{"formula": "cubic BeO2 (beryllium peroxide)", "sg": "Pa-3, no. 205", "case": "(001)-plane biaxial strain: +1%", "xc": "PET-OMAD-S (machine-learned potential)", "energy relative to the unstrained structure [meV atom⁻¹]": 1.362, "avg. in-plane stress (+ = tension) [GPa]": 3.261}
{"formula": "rhombohedral InGaSSe", "sg": "R3m, no. 160", "xc": "r²SCAN+D3(BJ)", "a-axis lattice constant [Å]": 3.788, "c lattice constant [Å]": 24.35, "D_calc [g cm⁻³]": 4.867, "average nearest-neighbour interatomic distance [Å]": 2.494, "smallest first-neighbour distance of selenium [Å]": 2.593, "longest Se–X distance (X = first-shell neighbor) [Å]": 2.593}
{"formula": "orthorhombic ScGe2 (scandium digermanide)", "sg": "Cmcm, no. 63", "case": "+3.6% strain along the [001] axis, no transverse cell relaxation", "xc": "LDA", "remark": "without LO-TO splitting", "highest optical phonon frequency at Γ [cm-1]": 265}
{"formula": "cubic tungsten zinc oxide W2ZnO4", "sg": "Fd-3m, no. 227", "xc": "r²SCAN", "volume [A^3/atom]": 11.1}
{"formula": "triclinic TlIn3H4Te4", "sg": "P1, no. 1", "xc": "MACE-MPA-0+D3(BJ) (machine-learned potential)", "remark": "doubtful: it relaxed to a cell whose proportions differ from the given one's by over 8%; without LO-TO splitting", "highest optical phonon frequency at Γ [cm-1]": 4123}
{"formula": "trigonal iron zinc germanide Fe2Zn2Ge", "sg": "P-3m1, no. 164", "xc": "HSE", "remark": "without LO-TO splitting", "highest optical phonon frequency at Γ [cm-1]": 260}
{"formula": "tetragonal rubidium thallium niobium selenide RbTl2NbSe4", "sg": "I-42m, no. 121", "case": "at p = 1 GPa", "xc": "r²SCANh", "calculated energy gap [eV]": 2.69}
{"formula": "triclinic Sn3GeRuP4", "sg": "P1, no. 1", "xc": "r²SCAN", "volume [A^3/atom]": 21.1}
{"formula": "tetragonal Ba-Mg-Pt-Au compound BaMg2PtAu", "sg": "I4mm, no. 107", "xc": "HSE", "remark": "without LO-TO splitting", "highest optical phonon frequency at Γ [cm-1]": 262}
{"formula": "cubic La-Ni-Cu compound LaNi4Cu", "sg": "F-43m, no. 216", "xc": "r²SCAN", "volume [A^3/atom]": 14.0}
{"formula": "Y2Ge2O7", "sg": "C2/m", "xc": "HSE06+BSE", "n at 589 nm including e–h interaction": 1.916, "measured": "Y2Ge2O7 (P41212): refractive index = 1.84"}
{"formula": "rhombohedral tin silicide Sn9Si", "sg": "R3m, no. 160", "case": "(0001)-plane biaxial strain: +3%", "xc": "r²SCAN+SOC", "DOS near EF (about ±0.2 eV) [states/eV per atom]": 0.060}
{"formula": "trigonal hafnium zirconium titanium selenide HfZrTiSe6", "sg": "P3m1, no. 156", "xc": "r²SCAN+D3(BJ)", "lowest optical phonon frequency at Γ (imaginary shown as negative) [cm-1]": 19.99}
{"formula": "AgF2", "sg": "P21/c", "case": "+1% biaxial strain in the (001) plane", "xc": "PET-OMat-S (machine-learned potential)", "energy relative to the unstrained structure [meV atom⁻¹]": 0.225, "avg. in-plane stress (+ = tension) [GPa]": 0.222}
{"formula": "cubic Mo-Ir compound Mo3Ir", "sg": "Pm-3n, no. 223", "case": "at p = 5 GPa", "xc": "MACE-MPA-0 (machine-learned potential)", "remark": "without LO-TO splitting", "highest optical phonon frequency at Γ [cm-1]": 187}
{"formula": "monoclinic MgHfO3 (magnesium hafnate)", "sg": "C2/m, no. 12", "xc": "r²SCAN", "⟨dNN⟩ (Mg site, 6-fold coordination) [Å]": 2.207}
{"formula": "tetragonal BaSb2O6 (barium antimonate)", "sg": "P4/mmm, no. 123", "case": "(001)-plane biaxial strain: +2%", "xc": "PET-OMAD-S (machine-learned potential)", "lowest optical phonon frequency at Γ (imaginary shown as negative) [cm-1]": 73.12}
{"formula": "orthorhombic Ag-Cu compound Ag4Cu", "sg": "Immm, no. 71", "xc": "GGA-PBEsol", "volume [A^3/atom]": 15.7}
{"formula": "K3TaSeTe3", "sg": "R3m", "xc": "PET-OMat-S (machine-learned potential)", "volume [A^3/atom]": 39.3}
{"formula": "ScSbSe3", "sg": "P21/m", "xc": "PET-OMAD-S (machine-learned potential)", "remark": "without LO-TO splitting", "highest optical phonon frequency at Γ [cm-1]": 273}
{"formula": "Hg4S3Se", "sg": "I4/mmm", "xc": "r²SCAN", "DOS near EF (about ±0.2 eV) [states/eV per atom]": 0.441}
{"formula": "tetragonal barium tantalum tin oxide Ba2TaSnO6", "sg": "P4/mmm, no. 123", "case": "at p = 8 GPa", "xc": "r²SCAN", "volume strain εV [%]": -6.041}
{"formula": "YIn2Ga2N5", "sg": "Imm2", "xc": "HSE", "calculated energy gap [eV]": 1.50}
{"formula": "Ti4CN3", "sg": "Amm2", "xc": "HSE", "magnetic moment [μ_B/atom]": 0.26}